DFT results

r²SCAN+rVV10 predicts that MoS2 in P63/mmc (2H polytype, in shear on (10-10) along [-12-10], other stresses relaxed) has a strain energy at 1.4% shear strain of 0.9 meV atom⁻¹, a strain energy at 3.5% shear strain of 5.9 meV atom⁻¹, a strain energy at 7% shear strain of 23.1 meV atom⁻¹, a strain energy at 10.5% shear strain of 50.4 meV atom⁻¹ and a strain energy at 14% shear strain of 85.8 meV atom⁻¹.

r2SCAN gives CuI in F-43m (in tension along [100], other stresses relaxed) a strain energy at 1% tensile strain of 0.2 meV atom⁻¹, a strain energy at 2.5% tensile strain of 1.3 meV atom⁻¹, a strain energy at 5% tensile strain of 5.6 meV atom⁻¹, a strain energy at 7.5% tensile strain of 12.8 meV atom⁻¹, a strain energy at 10% tensile strain of 23.2 meV atom⁻¹ and a strain energy at 12.5% tensile strain of 36.7 meV atom⁻¹.

r2SCAN gives SiO2 in P41212 (α-cristobalite structure, in shear on (001) along [010], other stresses relaxed) a strain energy at 1.4% shear strain of 0.7 meV atom⁻¹, a strain energy at 2.4% shear strain of 2.0 meV atom⁻¹, a strain energy at 3% shear strain of 3.0 meV atom⁻¹, a strain energy at 3.5% shear strain of 4.1 meV atom⁻¹, a strain energy at 4.4% shear strain of 6.3 meV atom⁻¹ and a strain energy at 5.2% shear strain of 9.1 meV atom⁻¹.

r2SCAN gives a periodically ordered alloy containing 1 Os_W per 16 W lattice sites in tungsten (W) in Im-3m (neutral W15Os cell of symmetry Pm-3m, in tension along [100], other stresses relaxed) a strain energy at 15% tensile strain of 282.1 meV atom⁻¹.

r2SCAN predicts that copper dialuminide (CuAl₂) in I4/mcm (C16 structure, in tension along [001], other stresses relaxed) has a strain energy at 7.5% tensile strain of 32.0 meV atom⁻¹.

r2SCAN predicts that diplatinum silicide (Pt₂Si) in I4/mmm (in shear on (011) along [11-1], other stresses relaxed) has a strain energy at 1.4% shear strain of 0.6 meV atom⁻¹, a strain energy at 2.4% shear strain of 2.0 meV atom⁻¹, a strain energy at 3% shear strain of 3.0 meV atom⁻¹, a strain energy at 3.5% shear strain of 4.2 meV atom⁻¹, a strain energy at 4.4% shear strain of 6.5 meV atom⁻¹ and a strain energy at 5.2% shear strain of 9.4 meV atom⁻¹.

PBEsol gives iron (Fe) in Im-3m (in shear on (123) along [-1-11], other stresses relaxed) a strain energy at 1.4% shear strain of 0.6 meV atom⁻¹, a strain energy at 3.5% shear strain of 3.6 meV atom⁻¹, a strain energy at 7% shear strain of 13.6 meV atom⁻¹, a strain energy at 10.5% shear strain of 28.9 meV atom⁻¹, a strain energy at 14% shear strain of 47.5 meV atom⁻¹ and a strain energy at 17.5% shear strain of 67.7 meV atom⁻¹.

r2SCAN gives molybdenum phosphide (MoP) in P-6m2 (WC-type structure, in shear on (0001) along [1-100], other stresses relaxed) a strain energy at 19.2% shear strain of 240.5 meV atom⁻¹ and a strain energy at 21% shear strain of 272.8 meV atom⁻¹.

r2SCAN gives ruthenium (Ru) in Fm-3m (in uniaxial strain normal to (110), lateral lattice held) (remark: run without spin, though a magnetic state lies lower at the highest stress) a strain energy at 1.2% tensile strain of 3.5 meV atom⁻¹ and a strain energy at 3% tensile strain of 21.6 meV atom⁻¹.

r2SCAN predicts that an ordered alloy with Se on 1 of 16 Si sites in Si in Fd-3m (neutral Si15Se cell of symmetry R3m, in shear on (111) along [11-2], other stresses relaxed) (remark: the structure may change to another form before the highest stress; the cell distorts with no load, and only one orientation of that was followed; a metastable form, as the cell has a lower one with no load) has a strain energy at 33.2% shear strain of 182.1 meV atom⁻¹, a strain energy at 36.8% shear strain of 215.2 meV atom⁻¹, a strain energy at 37.6% shear strain of 222.6 meV atom⁻¹, a strain energy at 38.5% shear strain of 229.9 meV atom⁻¹, a strain energy at 39.4% shear strain of 237.5 meV atom⁻¹ and a strain energy at 40.2% shear strain of 244.9 meV atom⁻¹.

r2SCAN gives gallium antimonide (GaSb) in F-43m (in biaxial tension in (111), equal strains in the plane, free along its normal) a strain energy at 24% biaxial strain of 669.7 meV atom⁻¹ and a strain energy at 26% biaxial strain of 744.2 meV atom⁻¹.

r2SCAN predicts that a periodically ordered alloy containing 1 Ag_Mo per 16 Mo lattice sites in molybdenum (Mo) in Im-3m (neutral Mo15Ag cell of symmetry Pm-3m, in tension along [100], other stresses relaxed) has a strain energy at 1% tensile strain of 1.5 meV atom⁻¹, a strain energy at 2.5% tensile strain of 9.4 meV atom⁻¹, a strain energy at 5% tensile strain of 35.3 meV atom⁻¹, a strain energy at 7.5% tensile strain of 74.2 meV atom⁻¹, a strain energy at 10% tensile strain of 122.6 meV atom⁻¹ and a strain energy at 11.2% tensile strain of 148.8 meV atom⁻¹.

PBEsol gives nickel (Ni) in Fm-3m (in tension along [111], other stresses relaxed) (remark: past the first instability in PBEsol) a strain energy at 30% tensile strain of 544.6 meV atom⁻¹.